Computed values

| Compound | Symmetry | Theory | Remark | Static εr | observed |
|---|---|---|---|---|---|
| B1 calcium selenide | - | PBEsol | - | 12.0 | static permittivity 7.8 |
| CaPb3I8 | P-3m1 | PBE+D3(BJ) | - | 12.8 | - |
| α-lithium gallate | - | PBEsol | - | 16.0 | LiGaO2 (Pna21): static permittivity 8.5 (for longitudinal-wave transducer element) |
| MgZn2HgSe4 | Pmm2 | PBE | doubtful | 13.4 | - |